## α-potassium hydrogen difluoride [I4/mcm], K-site Ca, sublattice concentration 1/8
r²SCAN results
lattice constant a: 5.576 Å
lattice parameter c: 6.943 Å
average of the 8 shortest interatomic distances from the doping site: 2.400 Å
lattice volume change on a per-atom basis: 2.396 %

## CdSiCl<sub>6</sub> [R3]
rev-vdW-DF2 results
lattice constant a: 6.306 Å
lattice parameter c: 16.99 Å
theoretical density: 3.007 g/cm³
mean nearest-neighbour distance: 2.292 Å
mean layer spacing: 5.664 Å

## scheelite lanthanum niobate, La-site Ca, sublattice concentration 1/4
r²SCAN results
lattice constant a: 5.383 Å
lattice parameter c: 11.51 Å
average of the 8 shortest interatomic distances from the doping site: 2.487 Å
lattice volume change on a per-atom basis: -1.544 %

## ordered MoS<sub>0.25</sub>Se<sub>1.75</sub> [P3m1], Se-site As (site 4 of 7), sublattice concentration 1/21
PBE+D3(BJ) results
lattice constant a: 3.264 Å
lattice parameter c: 25.08 Å
average of the 3 shortest interatomic distances from the doping site: 2.524 Å
lattice volume change on a per-atom basis: -0.628 %